DFT results

* amorphous form of InGaZnO4, In atom (with a share of the trapped electrons; neighbours O at 2.01, 2.17 and 2.22 Å; nearest metal In at 2.81 Å; 2.04 Å from the defect) at an O vacancy (charge 0; the missing O was bonded to 3 In and 1 Zn; nearest metals In at 1.5 Å, In at 2.0 Å, In at 2.4 Å, Zn at 2.5 Å and Zn at 3.1 Å): r2SCAN meta-GGA (remark: a learned potential made the glass) increase in s-electron count within the atomic sphere relative to the same atom without the defect 0.11